First-principles data

1. monoclinic NaUIBr₄ in C2/m: r²SCAN+U shifted to the HSE06 gap refractive index extrapolated to infinite wavelength 1.76, high-frequency dielectric constant ε_∞ 3.10, refractive index at 589 nm 1.81, zero-frequency electronic birefringence Δn(0) 0.058, Δn at 589 nm 0.076, Abbe number 18
2. In2TiF6 in P-3m1: r²SCAN+U shifted to the HSE06 gap refractive index extrapolated to infinite wavelength 1.93, high-frequency dielectric constant ε_∞ 3.71, refractive index at 589 nm 2.01, zero-frequency electronic birefringence Δn(0) 0.070, Δn at 589 nm 0.092, Abbe number 15
3. tetragonal Rb₃VOF₅ in I4mm: r²SCAN+U shifted to the HSE06 gap refractive index extrapolated to infinite wavelength 1.51, high-frequency dielectric constant ε_∞ 2.28, refractive index at 589 nm 1.52, zero-frequency electronic birefringence Δn(0) 0.127, Δn at 589 nm 0.138, Abbe number 59
4. Sb2OTe2 in C2/m: r²SCAN shifted to the HSE06 gap + spin-orbit coupling refractive index extrapolated to infinite wavelength 4.06, high-frequency dielectric constant ε_∞ 16.5, refractive index at 589 nm 4.91, zero-frequency electronic birefringence Δn(0) 0.316, Δn at 589 nm 1.014, direct absorption onset at α = 1 μm⁻¹ 0.55 eV
5. C4H12N2O10Se2V2 in P21/c: r²SCAN+rVV10 shifted to the HSE06 gap refractive index extrapolated to infinite wavelength 1.92, high-frequency dielectric constant ε_∞ 3.70, refractive index at 589 nm 1.97, zero-frequency electronic birefringence Δn(0) 0.219, Δn at 589 nm 0.242, Abbe number 24
6. rhombohedral Li₂Ba₂UO₆ in R3̄m: r²SCAN shifted to the HSE06 gap refractive index extrapolated to infinite wavelength 1.91, high-frequency dielectric constant ε_∞ 3.65, refractive index at 589 nm 1.95, zero-frequency electronic birefringence Δn(0) 0.073, Δn at 589 nm 0.078, Abbe number 37
7. CsBiBrF3 in C2/m: r²SCAN shifted to the HSE06 gap refractive index extrapolated to infinite wavelength 1.76, high-frequency dielectric constant ε_∞ 3.11, refractive index at 589 nm 1.80, zero-frequency electronic birefringence Δn(0) 0.081, Δn at 589 nm 0.094, Abbe number 28
8. LiY(CO3)2 in C2/c: r²SCAN shifted to the HSE06 gap refractive index extrapolated to infinite wavelength 1.71, high-frequency dielectric constant ε_∞ 2.92, refractive index at 589 nm 1.73, zero-frequency electronic birefringence Δn(0) 0.157, Δn at 589 nm 0.163, Abbe number 60
9. cubic LiYPdGe in F4̄3m: r²SCAN shifted to the HSE06 gap refractive index extrapolated to infinite wavelength 4.45, high-frequency dielectric constant ε_∞ 19.8, refractive index at 589 nm 4.44, direct absorption onset at α = 1 μm⁻¹ 1.09 eV, calculated offset of the absorption onset above the band gap 0.48 eV, direct absorption onset at α = 10 μm⁻¹ 1.11 eV
10. monoclinic BaTe₂ in C2/c: r²SCAN+rVV10 shifted to the HSE06 gap refractive index extrapolated to infinite wavelength 3.42, high-frequency dielectric constant ε_∞ 11.7, zero-frequency electronic birefringence Δn(0) 2.240, Δn at 589 nm 0.595, direct absorption onset at α = 1 μm⁻¹ 1.21 eV, calculated offset of the absorption onset above the band gap 0.23 eV
11. tetragonal Ba₂HfMoO₆ in I4/mmm: r²SCAN+U shifted to the HSE06 gap refractive index extrapolated to infinite wavelength 2.23, high-frequency dielectric constant ε_∞ 4.96, refractive index at 589 nm 2.33, zero-frequency electronic birefringence Δn(0) 0.046, Δn at 589 nm 0.062, direct absorption onset at α = 1 μm⁻¹ 2.99 eV
12. rhombohedral Fr₂NaAlF₆ in R3̄m: r²SCAN shifted to the HSE06 gap refractive index extrapolated to infinite wavelength 1.52, high-frequency dielectric constant ε_∞ 2.31, refractive index at 589 nm 1.53, zero-frequency electronic birefringence Δn(0) 0.002, Δn at 589 nm 0.002, Abbe number 92
13. cubic Cd₂Zn₂SF₆ in Fd3̄m: r²SCAN shifted to the HSE06 gap refractive index extrapolated to infinite wavelength 1.72, high-frequency dielectric constant ε_∞ 2.94, refractive index at 589 nm 1.74, Abbe number 47, direct absorption onset at α = 1 μm⁻¹ 6.21 eV, calculated offset of the absorption onset above the band gap 1.26 eV
14. monoclinic C₁₂H₁₆Br₂N₄NiO₄ in P2₁/c: r²SCAN+rVV10 shifted to the HSE06 gap refractive index extrapolated to infinite wavelength 1.73, high-frequency dielectric constant ε_∞ 2.99, refractive index at 589 nm 1.76, zero-frequency electronic birefringence Δn(0) 0.265, Δn at 589 nm 0.290, Abbe number 31
15. BaMoF6 in R-3: r²SCAN+U shifted to the HSE06 gap refractive index extrapolated to infinite wavelength 1.54, high-frequency dielectric constant ε_∞ 2.37, refractive index at 589 nm 1.56, zero-frequency electronic birefringence Δn(0) 0.019, Δn at 589 nm 0.023, direct absorption onset at α = 1 μm⁻¹ 5.48 eV
16. trigonal Sr₃SeS₂ in P3̄m1: r²SCAN+rVV10 shifted to the HSE06 gap refractive index extrapolated to infinite wavelength 2.11, high-frequency dielectric constant ε_∞ 4.45, refractive index at 589 nm 2.20, zero-frequency electronic birefringence Δn(0) 0.001, Δn at 589 nm 0.001, Abbe number 17